First-principles data

amorphous InGaZnO$_4$ (a-InGaZnO$_4$), O atom (bonded to 1 In, 1 Ga and 1 Zn; 3.03 Å from the defect) at an O vacancy holding one H (charge -1; as H on metal; the missing O was bonded to 2 In, 1 Ga and 1 Zn; nearest metals In at 2.1 Å, Ga at 2.1 Å, Zn at 2.2 Å, In at 2.3 Å and Zn at 3.3 Å); r2SCAN (remark: not checked against measurements; a learned potential made the glass; it may ionize in a larger cell; metals trap two of the electrons, and in HSE06 such forms are almost never as stable as charge +1; without the cell's charged background, about 0.2 eV higher per unit of positive charge; with the core hole its sign may differ); initial-state O 1s binding-energy shift (relative to its element's mean in the defect-free film) -0.46 eV; initial-state O 1s binding-energy shift (relative to the same atom without the defect) 0.21 eV